YNi2Pb [P6_3/mmc, no. 194] / DFT (r2SCAN) / volume 18 Å³/atom
YCr3Ni2 [P6/mmm, no. 191] / RPA@PBEsol (remark: doubtful: it includes the strain energy of another functional's geometry) / formation energy 0.1 eV/atom
AgCd2GaS4 [Pmn2_1, no. 31], -2.4% [001] uniaxial strain / PBEsol+D3(BJ) / calculated band gap 1.2 eV [experimental value: unstrained AgCd2GaS4 (orthorhombic, Pmn21): optical gap 2.15 eV (300 K)]
ordered Sn0.25Ge0.75Te [R-3m, no. 166] / DFT (PBEsol) / formation energy -0.1 eV/atom
Fe3Pt2Ni3 [P-4m2, no. 115] / DFT (PBEsol) / volume 12 Å³/atom
Sc3Y2Ga2N7 [R3m, no. 160], under an applied pressure of 12 GPa / DFT (PBEsol) (remark: doubtful: the gap is so narrow that the bands may be inverted) / electron effective mass 0.31 m_e
Na3ClBr2 [P-3m1] / DFT (PBEsol) / elastic constant C13 15.97 GPa / elastic constant C33 36.15 GPa / elastic constant C44 15.97 GPa / Poisson's ratio (Hill average) 0.260 / longitudinal speed of sound in a polycrystal 3.679 km/s / transverse speed of sound in a polycrystal 2.096 km/s
Ag3TeO3F3 [R3, no. 146] / DFT (r2SCAN) (remark: doubtful) / hole mass (harmonic mean over directions) 1.540 m_e
Cu3Co4Ru [Cm, no. 8] / HSEsol / density of states within about 0.2 eV of the Fermi level 0.252 states/eV per atom / spin polarisation near the Fermi level -4.71 % / largest spin moment on one atom 2.158 μB
Ag5Al [Cmmm] / hybrid DFT (HSE06) / calculated band gap 0.0 eV
LiTaIrAl [F-43m] / optB86b-vdW / bulk modulus 185 GPa
scheelite-type SrZnF4, +1.5% biaxial strain in (100), no Poisson relaxation / DFT-LDA / calculated band gap 5.1 eV
ordered SrTe0.75S0.25 [Pm-3m, no. 221], +2% [001] uniaxial strain / PBE0 / calculated band gap 3.5 eV
Fe3CoNi12 [P4/mmm] / vdW-DF2 (remark: doubtful: it includes the strain energy of another functional's geometry) / formation energy 0.0 eV/atom
Ir2SbAsS2 [P2_1, no. 4], [100]–[010] shear strain: +4.5% / hybrid DFT (HSE06) / electron effective mass 0.47 m_e
VWB4 [Pmmm, no. 47], -1% [100] uniaxial strain / DFT-LDA / density of states within about 0.2 eV of the Fermi level 0.461 states/eV per atom
Cr2MoSe4Te2 [P3m1, no. 156] / BEEF-vdW (remark: not the ground state; doubtful) / volume 23 Å³/atom
RbAlSe2O8 [P-3m1, no. 164], under an applied pressure of 8 GPa / RS-DDH / calculated smallest direct gap 7.138 eV / median energy of the optical transitions 15.52 eV
GaAl3P2As2 [C2] / hybrid DFT (HSE06) / calculated band gap 1.9 eV
In4Al2PAs5 [P3m1, no. 156] / hybrid DFT (HSE06) / volume 26 Å³/atom
ordered Hg0.75Zn0.25S0.25Te0.75 [R3m, no. 160], [11-20]–[0001] shear strain: +1.8% / GW (G0W0@r²SCAN) / calculated band gap 0.3 eV
PtGeO [Pca2_1, no. 29] / DFT (r2SCAN) / calculated smallest direct gap 1.572 eV
α-quartz SiO2 [P3_221, no. 154], [0001]–[11-20] shear strain: +4.5% / DFT (r2SCAN) (remark: doubtful) / hole mass (harmonic mean over directions) 3.485 m_e
V2MoTe6 [C2/m, no. 12], -0.75% [100] uniaxial strain / rVV10 / volume 26 Å³/atom
ordered Na0.5Li0.5NbS2 [P-3m1, no. 164] / DFT (r2SCAN) / formation energy -1.5 eV/atom
U2RhIn8 [P4/mmm] / HISS (remark: not the ground state) / magnetic moment 0.5 μB/atom
SrPdO3 [P6_3/mmc, no. 194], at the lattice parameters of SrNiO3 / vdW-DF3-opt1 / calculated band gap 0.7 eV
Rb2N2F [C2/m, no. 12] / DFT (PBEsol) / volume 21 Å³/atom
FrKAlAgCl6 [F-43m, no. 216] / hybrid DFT (HSE06) / calculated smallest direct gap 3.822 eV / median energy of the optical transitions 11.05 eV
Ga2Al5N4Bi3 [R3m] / DFT (r2SCAN) / density of states within about 0.4 eV of the Fermi level 0.193 states/eV per atom
BaSrPt2Al3 [Cm, no. 8] / PET-OMat-S (machine-learned potential) / formation energy -0.8 eV/atom
Cs2PdCdBr6 [I4/mmm, no. 139] / LAK / volume 35 Å³/atom